DFT (PBEsol) run on Na2CdHfSe2Te2 (space group Fmm2) (remark: doubtful) finished: harmonic average of the effective mass of holes over crystal directions = 0.888 m_e
DFT-LDA run on ScV3O6 (space group R3) finished: net spin moment = 0.35 μB/atom
DFT-LDA run on Nb2N (space group P42/mnm) finished: V/N = 13.2 Å^3/atom
HISS run on BaLa3Zn2 (space group P4mm) finished: calculated VBM–CBM gap = 0.00 eV
r2SCAN+D4+SOC run on Ba2Sr2ZnAu (space group P-4m2) finished: V/N = 40.3 Å^3/atom
WC run on Ca2SrSn2O7 (space group I4/mmm) finished: harmonic average of the effective mass of holes over crystal directions = 1.188 m_e
DFT (PBEsol) run on ZrTa2AlC2 (space group P63/mmc) (remark: without LO-TO splitting) finished: maximum zone-center phonon frequency (no LO-TO splitting) = 641 1/cm
DFT (PBEsol) run on Ba2Ru4Ge2AsP (space group Amm2) finished: polycrystalline transverse sound velocity = 2.585 km s⁻¹, elastic-constant Debye temperature T_D = 314.0 K
GAM run on Ti3SnC (space group Pm-3m) finished: calculated VBM–CBM gap = 0.00 eV
BLYP run on NaScBi2O6 (space group R3) finished: enthalpy of formation = -1.84 eV per atom
HSE06 hybrid DFT run on HfFe5 (space group F-43m), P = 5 GPa finished: density of states within about 0.2 eV of the Fermi energy = 0.176 states/eV per atom, spin polarization around the Fermi energy = 47.59 %, largest local magnetic moment (spin contribution) = 3.156 Bohr magnetons
PET-OMAD-S (machine-learned potential) run on Mg2AgGaTe4 (space group I-42m) finished: Hill shear modulus = 14.62 GPa, modulus of elasticity (Hill average) = 38.96 GPa, C11 = 52.08 GPa, C12 = 32.71 GPa, C13 = 32.12 GPa, C33 = 51.29 GPa
r2SCAN+SOC run on V2MoAu (space group P4/mmm) finished: V/N = 14.8 Å^3/atom
DFT (PBEsol) run on ScAuGe (space group P63mc), uniaxially strained by +1% along [11-20], zero transverse strain (remark: doubtful) finished: electron-phonon coupling strength λ = 0.224, 300 K electron mean free path = 45.17 nm
DFT-LDA run on Ba2NiCu (space group R3m), in the Ba2PtCu lattice finished: density of states within about 0.2 eV of the Fermi energy = 0.951 states/eV per atom, average Fermi velocity = 2.910 10⁵ m/s
DFT (PBEsol) run on CaGaAlSe4 (space group Cmcm) (remark: doubtful) finished: harmonic average of the effective mass of holes over crystal directions = 1.127 m_e
PBEsol+DMFT run on YZrPtPd (space group F-43m) finished: max. long-lived d moment (PM state) = 0.000 Bohr magnetons, largest instantaneous d-shell magnetic moment = 0.759 Bohr magnetons, m*/m_band = 1.004
HSE06 hybrid DFT run on TaNbV3 (space group Cm) finished: density of states within about 0.2 eV of the Fermi energy = 0.936 states/eV per atom
r2SCAN meta-GGA run on Rb5AgC2O6F2 (space group Pm) finished: mass per unit volume = 3.969 g/cc, average nearest-neighbor distance ⟨d_NN⟩ = 1.942 angstrom, length of lattice vector a = 7.476 angstrom, cell parameter along the b axis = 5.868 angstrom, length of lattice vector c = 7.559 angstrom, conventional unit cell angle β = 119.0 °
OFR2 run on Pt3In4 (space group R-3m), in the Rh3In4 lattice finished: density of states within about 0.2 eV of the Fermi energy = 0.347 states/eV per atom
HSE03 run on BaPt2Zn4 (space group I4/mmm) finished: min. optical phonon freq. at Γ (imag. as negative) = 60.79 1/cm
r2SCAN meta-GGA run on MnCo2Al3 (space group P4/mmm) (remark: doubtful) finished: C13 = 84.85 GPa, C33 = 211.1 GPa, C44 = 144.8 GPa, largest local magnetic moment (spin contribution) = 2.852 Bohr magnetons, isotropic Poisson ratio (VRH) = 0.178, polycrystalline longitudinal sound velocity = 6.695 km s⁻¹
DFT (PBEsol) run on Sc2Ru4BCSi2 (space group Amm2) finished: density of states within about 0.2 eV of the Fermi energy = 0.362 states/eV per atom, Hill shear modulus = 61.05 GPa, modulus of elasticity (Hill average) = 167.1 GPa, isotropic Poisson ratio (VRH) = 0.368, polycrystalline longitudinal sound velocity = 6.347 km s⁻¹, polycrystalline transverse sound velocity = 2.896 km s⁻¹
HSE06 hybrid DFT run on TaSnSe2 (space group P-6m2) finished: V/N = 23.4 Å^3/atom
DFT (PBEsol) run on MgLuPt2Al2 (space group P-3m1) (remark: without LO-TO splitting) finished: maximum zone-center phonon frequency (no LO-TO splitting) = 344 1/cm
r2SCAN meta-GGA run on MgHgTe2 (space group Cm) finished: V/N = 34.6 Å^3/atom
SevenNet-0 (machine-learned potential) run on TiPdNiAu (space group I-4m2) finished: enthalpy of formation = -0.46 eV per atom
HSE06 hybrid DFT run on trigonal BaSi2 (space group P-3m1), -0.75% biaxial strain in the (11-20) plane finished: density of states within about 0.2 eV of the Fermi energy = 0.231 states/eV per atom, average Fermi velocity = 6.238 10⁵ m/s
PET-OMat-S (machine-learned potential) run on full-Heusler TaFe2Al (space group Fm-3m) finished: V/N = 12.9 Å^3/atom
DFT (PBEsol) run on WSi (space group P213) finished: compression modulus = 252 GPa
MACE-MPA-0 (machine-learned potential) run on CrMn2Ru (space group Fm-3m), in the CrMn2Ni lattice finished: min. optical phonon freq. at Γ (imag. as negative) = 183.9 1/cm
r2SCAN+D3(BJ) run on Ga2AlP2As (space group P3m1), +2.4% (0001) biaxial strain finished: strain-induced change in total energy = 14.12 meV per atom, average in-plane stress (σ_xx + σ_yy)/2 (tensile > 0) = 4.335 GPa